Crystal	Space group	System	Method	Remark	Result
tetragonal CdSiN2	#122	(110) face, film thickness 16.9 Å	PBEsol	-	surface energy σ 1.9 J/m^2
trigonal BaSbAs	#156	Ni atom occupying an As lattice site (NiAs), 1 out of 9	PBEsol	-	electronic density of states near the Fermi level (within about 0.4 eV) 0.462 states/eV per atom
monoclinic Ga4AlAs5	#8	(010) face, film thickness 4.0 Å	LDA	-	valence band maximum below the vacuum level 5.4 eV
tetragonal FeCoPt4Ni2	#139	(100) face, film thickness 7.6 Å	HSE06	doubtful: it includes the strain energy of another functional's geometry	surface energy σ 2.0 J/m^2